Compound & Space group & Method & Remark & Energy relative to the R-3m structure [meV/atom] \\
\hline
body-centered tetragonal indium metal & - & revPBE & doubtful: it includes the strain energy of another functional's geometry & -14.44 \\
orthorhombic Pb$_{2}$SSe & #25 & r2SCAN & doubtful: it includes the strain energy of another functional's geometry & 10.63 \\
tetragonal magnesium dioxide (MgO$_{2}$) & #136 & LAK & doubtful: it includes the strain energy of another functional's geometry & 893.3 \\
HfNbO4 & I41/a & SevenNet-0 (machine-learned potential) & - & -18.42 \\